compound	space group	method	cell volume per atom [Å³/atom]
BiLa$_2$CaO$_6$	#148	MACE-MPA-0 (machine-learned potential)	16.9